## CH4N2S in P21212, under 0.5 GPa
M06-SX results
theoretical smallest direct gap: 5.191 eV

## MnCo5Tl6 in Cmmm, (001)-plane biaxial strain: +2%
HSE results
theoretical band gap: 0.00 eV

## Mo7Ni in Im-3m, using the Ta7Ni cell parameters
GGA-PBEsol results
mean distance to the nearest neighbour: 2.791 Å
mean distance from the Mo site to its 8 nearest neighbours: 2.791 Å

## Fe3Si2 in R-3m, -1.5% biaxial strain in the (0001) plane
GGA-PBEsol results
strain normal to the (0001) plane: 0.954 %

## TiPt2SSe5 in P3m1
HSE results
remark: doubtful
theoretical smallest direct gap: 0.629 eV

## NbWRh6 in P-3m1
GGA-PBEsol results
volume: 14.0 Å³ per atom

## Rh7In in Fm-3m
r²SCAN results
energy of formation: -0.10 eV per atom

## Sc3SnO in Pm-3m
r²SCAN results
energy of formation: -1.64 eV per atom

## Sc3UCo6Ge2 in P3m1, (0001)-plane biaxial strain: +3%
HISS results
density of states within about 0.4 eV of the Fermi level: 0.432 states/eV per atom
energy relative to the unstrained cell: 14.51 meV/atom
mean in-plane stress, positive in tension: 6.542 GPa

## CuS in P3m1
r²SCAN results
density: 4.597 g/cm³
mean distance to the nearest neighbour: 2.236 Å
lattice constant a: 3.635 Å
lattice constant c: 24.15 Å
mean distance from the Cu site to its 4 nearest neighbours: 2.239 Å
observed: CuS (P63/mmc): density 4.6 g/cm³ (288 to 298 K)

## Ba2CoAuN in P4/mmm, (001)-plane biaxial strain: +1%
PET-OMat-S (machine-learned potential) results
volume: 24.6 Å³ per atom

## PbZrPI in R3m
SCAN results
density of states within about 0.2 eV of the Fermi level: 0.623 states/eV per atom
mean Fermi velocity: 2.512 10⁵ m/s

## MgV2O5 in Cmcm
r²SCAN results
longest distance from O to its first shell of neighbours: 2.029 Å

## TiTe5 in Cmmm
MACE-MPA-0 (machine-learned potential) results
remark: without LO-TO splitting
top optical phonon: 181 cm⁻¹

## Ag7Cu in R-3m
DFT-LDA results
remark: doubtful: it includes the strain energy of another functional's geometry
energy of formation: 0.07 eV per atom

## C6H4N2O4 in P21/c, under 3 GPa
rVV10 results
theoretical band gap: 1.99 eV

## NbRu2Al6 in Fmmm
rVV10 results
net moment: 0.08 μB per atom

## CrAs2 in Pnn2, under 5 GPa
HSE results
net moment: 0.00 μB per atom

## orthorhombic tridymite (SiO2) in C2221
r²SCAN results
remark: doubtful
hole mass (harmonic mean over directions): 2.690 m_e

## Li2GeSe3 in Cm
GGA-PBEsol results
bulk modulus: 23 GPa

## LaRu2SiP in I4mm
HSE results
density of states within about 0.2 eV of the Fermi level: 0.313 states/eV per atom

## corundum-type In2S3, under uniaxial strain of -0.5% in the [11-20] direction
r²SCAN results
hole mass (harmonic mean over directions): 0.711 m_e
energy relative to the unstrained cell: 0.156 meV/atom
uniaxial stress, positive in tension: -0.415 GPa

## KLaSn2O6 in I-42m, (001)-plane biaxial strain: -2%
optB88-vdW results
theoretical band gap: 1.80 eV

## Ti3Se5 in C2/c
WC results
volume: 20.3 Å³ per atom

## SnGaH5 in Immm
GGA-PBEsol results
energy of formation: 0.31 eV per atom

## C4F12O5Sb2 in C2/c, at 3 GPa
r²SCAN+D3(BJ) results
lowest optical phonon at the zone centre (negative if imaginary): 39.00 cm⁻¹

## Ca2AlNbO6 in Fm-3m
r²SCAN results
energy of formation: -3.29 eV per atom

## Zr2TiS2Se4 in P-3m1
HSE results
theoretical smallest direct gap: 0.491 eV

## Ni2Ag3 in I4/mmm
AM05+SOC results
density of states within about 0.2 eV of the Fermi level: 0.882 states/eV per atom
largest spin moment on one atom: 0.486 μB
largest orbital moment on one atom, in size: 0.051 μB

## kotulskite (PdTe), +1.5% shear deformation between [1-100] and [0001]
GGA-PBEsol results
lowest optical phonon at the zone centre (negative if imaginary): 77.51 cm⁻¹

## La3AuO6 in P2/m
vdW-DF2 results
mean electron mass: 1.45 electron masses

## BaLi4Sb2 in R-3m
PET-OMat-S+D3(BJ) (machine-learned potential) results
volume: 23.4 Å³ per atom